First-principles data

At the r2SCAN+rVV10 level, a single Ru adatom on two layers of pseudomorphic Nb on W(110) (remark: the added element's arrangement is assumed) shows a minimum adatom–Nb distance in the ground-state adsorption geometry of 2.40 Å, a perpendicular height over the clean surface's highest atom, in the most favorable site of 1.75 Å, an atoms-in-molecules (AIM) charge at the lowest-energy site of -0.88 e and an absolute Hirshfeld spin moment of the adatom at its most stable site of 0.00 Bohr magnetons.
At the RPBE on r2SCAN geometries level, Al on Ti's site in Ti5Si3 in P63/mcm (the lowest of the inequivalent sites, rich limits set by the pure elements or spontaneous vacancies, ignoring other compounds) (remark: not checked against measurements) shows a defect formation energy of dissolved Al, Ti-rich chemical potentials, bulk Al reference of 1.16 eV and a defect formation energy of dissolved Al, Si-rich chemical potentials, bulk Al reference of -0.04 eV.
According to r2SCAN+rVV10, the reaction Ge-H* + SiH3Me → Ge-SiH2Me* + H2 (SiH3Me = methylsilane) on H-capped germanium (100)-(2×1) surface, one H on each atom of the dimers (cell footprint 1.28 nm²) (remark: other bonds change too) has a H-H separation at the saddle point (bond formed in the reaction) of 0.84 Å, a d_TS(Si–Ge) of the bond formed in the reaction of 3.71 Å, a d_TS(Ge–H) of the bond cleaved in the reaction of 2.16 Å, a d_TS(Si–H) of the bond cleaved in the reaction of 1.90 Å, a lower limit of the transition-state imaginary frequency of 396 cm-1 and a zero-point vibrational energy (ZPVE) correction to the transition-state energy vs separated reactants of 0.00 eV.
At the transition-state theory on r2SCAN+rVV10 level, the reaction Ti(NMe2)4 → Ti(NMe2)3* + NMe2* (Ti(NMe2)4 = tetrakis(dimethylamido)titanium) at a full inhibitor layer of acetic acid (bound by AcOH → C2H3O2* + ½ H2; 7.6 per nm²), less one molecule per cell, on clean (0001) surface of ruthenium (A = 1.57 nm², P = 10 Pa) (remark: not checked against measurements; a surface atom is drawn up, over an unknown barrier; from a constrained structure, not a true saddle; the final products' energy is unknown; with estimated vibrations) shows a base-10 logarithm of the per-site net rate in s⁻¹ at 150 °C, assuming no competing reactions of -73.1, a base-10 logarithm of the per-site net rate in s⁻¹ at 250 °C, assuming no competing reactions of -60.4 and a base-10 logarithm of the per-site net rate in s⁻¹ at 350 °C, assuming no competing reactions of -51.8.
According to HSE06, La2NiGa10 in I4/mmm (at the r2SCAN equilibrium geometry) has a ρ₀λ product along a (constant mean free path approximation) of 21.8 ×10⁻¹⁶ Ω m², a resistivity–mean free path product for transport along c, constant-λ approximation of 65.2 ×10⁻¹⁶ Ω m² and a ρλ product (constant mean free path, from the direction-averaged conductivity) of 28.0 ×10⁻¹⁶ Ω m².
At the rev-vdW-DF2 level, the reaction IrH(PF3)4* → Ir(PF3)4* + H* on Al/Ir-terminated IrAl(110) (remark: this method missed its lab check; no saddle, as the path falls straight to the products; further bonds break past the saddle) shows a barrier along the proposed path, relative to the adsorbed reactant of 0.47 eV and an E_a,app along the proposed path (gas-phase reactant as reference) of -0.11 eV.
According to CCSD(T)//ωB97X-D3(BJ), the reaction MoCl2(CO)2(g) + e⁻ → MoCl(CO)2⁺(g) + Cl⁻(g) + e⁻ (remark: not checked against measurements; a ground state's spin is unsure) has an E_th (thermochemical, 0 K) of 8.36 eV.
According to r2SCAN+rVV10, polar orthorhombic (Pca21) Hf0.5Zr0.5O2 with Eu on 6.25% of the cation sites and compensating vacancies on 1.56% of the O sites (zero pressure, one Hf15Zr15Eu2O63 SQS) (remark: not checked against measurements) has a bulk modulus K (VRH) of 209 GPa and a Hill average of the shear modulus, μ_H of 104 GPa.
According to r2SCAN+rVV10, the reaction PH3(g) → PH2* + H* (dissociative adsorption) at the two atoms of one dimer (bare Si and bare Si) on clean 2×1-reconstructed Si(001) surface with one C impurity just beneath the reaction site (cell cross-section 2.36 nm² parallel to the surface) (remark: this method missed its lab check on barriers) has a saddle-point energy relative to the separated reactants of -0.51 eV and a reverse barrier of 2.03 eV.
At the LAK on r2SCAN geometries level, an O atom (bonded to 2 In and 1 Zn at 1.91 to 2.16 Å) in amorphous InGaZnO4 generated with a cooling rate of 270 K/ps (melt-quench model no. 5, without defects) (remark: such values missed their lab check; a learned potential made the glass) shows a NQCC C_Q for ¹⁷O of 1.94 MHz.
According to HSE06 on r2SCAN geometries, an Sr atom dissolved interstitially in amorphous SiO2 (E_F = E_CBM − E_g/2) (remark: not checked against measurements; a learned potential made the glass) has an energetically favored charge state of 2 e.
At the PBEsol level, Hf2Ni2Sn in P4/mbm (r2SCAN structure) shows a mean Fermi velocity v_F of 4.87 ×10⁵ m/s.
According to r2SCAN, an O atom (bonded to 1 Ga and 2 Zn; 2.97 Å from the defect) at an O vacancy holding one H (charge +1; as H on metal; the missing O was bonded to 4 Zn; nearest metals Zn at 1.8 Å, Zn at 1.9 Å, Zn at 1.9 Å, Zn at 2.7 Å and Ga at 3.8 Å) in a-GaZnO (Ga:Zn = 1:5) (remark: such values missed their lab check; a learned potential made the glass) has a NQCC C_Q for ¹⁷O of -3.66 MHz and an asymmetry parameter η of the electric field gradient tensor of 0.55.
According to RPBE//r2SCAN+rVV10, the removal of one surface atom as Ru(g) on initially clean RuAl(110) after adsorption of 4.0 Br atoms per nm² (simulation cell with a 1.00 nm² cross-section parallel to the surface) (remark: not checked against measurements; an upper bound; r2SCAN+rVV10's magnetism here may be an artefact) has an energy of removal at the most favourable site found, using surface ligands where any are needed of 6.47 eV.
At the LDA on r2SCAN+rVV10 geometries level, an MFM capacitor at V = 0 (film: Pca21 Hf0.5Zr0.5O2 (001), both electrodes: W (110)) (8 cation planes thick, ordered alloy, bcc W strained to fit the film, single domain, polarization counted from cubic fluorite, with Si in place of all the outermost cations at its top interface, at the bottom electrode) (remark: the same calculation in r2SCAN+rVV10 missed its lab check; an interface reacted; includes any change in the interface's bonding) shows a Δφ_Bn on switching P from pointing toward the electrode to pointing away from it of -0.44 eV.
At the LAK ΔSCF on r2SCAN geometries level, an In atom (with a share of the trapped electrons; neighbours O at 2.13, 2.24 and 2.24 Å; nearest metal In at 2.82 Å; 2.6 Å from the defect) at interstitial H (charge -1; as a hydroxyl; nearest metals Ga at 2.4 Å, Ga at 2.5 Å, In at 2.6 Å, Ga at 2.7 Å and In at 2.9 Å) in amorphous In-Ga-Zn oxide (In:Ga:Zn = 1:4:1) (remark: not checked against measurements; a learned potential made the glass; metals trap two of the electrons, and in HSE06 such forms are almost never as stable as charge +1; includes a lasting rearrangement of the glass; without the cell's charged background, about 0.2 eV higher per unit of positive charge) shows an In 3d core-level binding energy shift relative to the In average in the defect-free film of -0.06 eV.
At the ωB97M-V//ωB97X-D3(BJ) level, the gas-phase protolysis Ni(tmeda)Cl2 + N2H4 → Ni(NH2NH)(tmeda)Cl + HCl (tmeda: tetramethylethylenediamine) (remark: this method missed its lab check on transition metals' reaction enthalpies; a ground state's spin is unsure) shows a 298 K reaction enthalpy of 134.9 kJ mol⁻¹, a ΔG_rxn (100 °C, 1 bar) of 142.4 kJ mol⁻¹, a ΔG_rxn (200 °C, 1 bar) of 144.1 kJ mol⁻¹, a ΔG_rxn (300 °C, 1 bar) of 145.5 kJ mol⁻¹ and a ΔG_rxn (400 °C, 1 bar) of 146.7 kJ mol⁻¹.
According to r2SCAN, Pca2₁ HfO2 with 6.25% Te on the cation sites (stress-free cell, one SQS of composition Hf30Te2O64, uniform +P to -P reversal, polar ↔ spacer layers) (remark: the same calculation in r2SCAN+rVV10 missed its lab check; real films switch at far lower fields) has a forward intrinsic coercive field (maximum-slope estimate from the switching path) of 17.8 MV/cm and an intrinsic coercive field for backward switching, from the steepest slope of the energy path of 12.9 MV/cm.
At the RPBE//r2SCAN+rVV10 level, the ligand transfer F* + AlCl(CH3)2 → Cl* + AlF(CH3)2, which hands Cl to a top Ga atom (originally bonded to 3 F and 2 O; already with 2 Cl in place of as many F) on fluorinated β-Ga2O3(010), with 11.6 F per nm² (1.37 nm² cell) (remark: not checked against measurements; other bonds change too; the ligand ends on another atom; the surface is metastable, as it has a lower form) shows an overall reaction energy, separated reactants to separated products of -0.40 eV and an E_des of the gaseous product of -0.15 eV.
At the r2SCAN+rVV10 level, one NH3 molecule in H12Si108 model of a-Si:H with 10% H (solute at rest in its lowest-energy site in one amorphous cell, centred 2.58 Å from the nearest atom of the solute-free host, minimum solute–host separation r(H–H) = 1.88 Å) (remark: a learned potential made the glass; bonds of the glass change) shows a rigid-host harmonic ω_max of the guest of 3400 cm-1, a 2nd highest harmonic normal-mode frequency of the gas species with the glass network fixed of 3380 cm-1, a 3rd highest harmonic vibrational wavenumber of the guest in the rigid glass of 3300 cm-1, a guest harm. vib. freq. (4th highest, glass fixed) of 1590 cm-1, a guest harm. vib. freq. (5th highest, glass fixed) of 1580 cm-1 and a guest harm. vib. freq. (6th highest, glass fixed) of 1320 cm-1.
At the r2SCAN level, an O vacancy near the interface of Al2SiO5 on GaN(0001) (5.0 Å into the amorphous Al2SiO5 from interface 1, the Ga face, (0001), of GaN against Al2SiO5, total charge +1, reaction: H in the O vacancy → the vacancy + H on a nearby anion) (remark: one path at one site in one model; the products have a lower arrangement; only H's modes are counted, with one too many at the saddle; not checked against measurements) shows a ZPE correction to E_a,fwd with ordinary hydrogen (protium) of 0.055 eV, a zero-point energy contribution to the forward reaction barrier for deuterium of 0.039 eV, a zero-point energy correction to the reverse barrier for hydrogen of -0.025 eV, a ΔZPE of the reverse barrier with deuterium of -0.018 eV, a ZPE correction to ΔE_rxn with ordinary hydrogen (protium) of 0.080 eV and a ZPE(final state) − ZPE(initial state), D isotope of 0.057 eV.
At the r2SCAN+rVV10//rev-vdW-DF2 level, CH3NC(CH3)NCH2 on the Al/Co-terminated (110) surface of CoAl (remark: the same calculation in rev-vdW-DF2 missed its lab check; the slab's lower magnetic state isn't used) shows a ΔE_ads (negative for stable adsorption) of -3.37 eV and a formation energy relative to CH4(g), NH3(g) and H2(g) of 3.55 eV.
According to BEEF-vdW on rev-vdW-DF2 geometries, an ordered monolayer of the phosphonic acid C12H27O3P (R-PO(OH)2 → RPO3* + H2, R = dodecyl) on bare Au(111) (remark: not checked against measurements; without the herringbone reconstruction; a small difference, which magnifies errors) has a reaction energy per additional molecule as coverage goes from 3.43 to 3.92 nm⁻² (negative if favourable) of 1.5 eV and a reaction energy per additional molecule as coverage goes from 3.92 to 4.58 nm⁻² (negative if favourable) of 2.0 eV.
At the r2SCAN+rVV10 level, a vacuum-separated Hf0.5Zr0.5O2 (110) slab containing 8 cation planes and constructed from the non-centrosymmetric orthorhombic structure (space group Pca2_1) (spontaneous polarization along c, Hf/Zr/Hf/Zr plane sequence, top and bottom surfaces each with 1 H2O added per 37 Å²) (remark: not checked against measurements; sensitive to the arrangement of H; the k-mesh can miss a band edge) shows an ionization energy averaged over both surfaces of 6.29 eV, an electron affinity referenced to the mean vacuum level of the two surfaces of 1.81 eV and a theoretical band-gap energy (counting any surface states) of 4.47 eV.